Computed values

SCAN+rVV10 gives GaSb3P3As (space group Pm) a density of electronic states g(E) within roughly 0.2 eV on either side of the Fermi level of 0.219 states/eV per atom.
HSE predicts that trigonal Co9AgSn2 (space group P-3m1) (remark: doubtful) has a volume per atom of 14.0 Å³/atom.
HSE predicts that orthorhombic AgAlS2 (space group Amm2) has a theoretical minimum direct band gap of 1.095 eV. Experimentally, AgAlS2 (chalcopyrite, I-42d) has a band gap of 3.13 eV.
r²SCAN predicts that Ce2O2S (space group P-3m1) (+3% biaxial strain in the (0001) plane) has a density of electronic states g(E) within roughly 0.2 eV on either side of the Fermi level of 1.042 states/eV per atom, a near-E_F spin polarization of 99.34 % and a largest single-site spin moment (m_max) of 0.905 μ_B.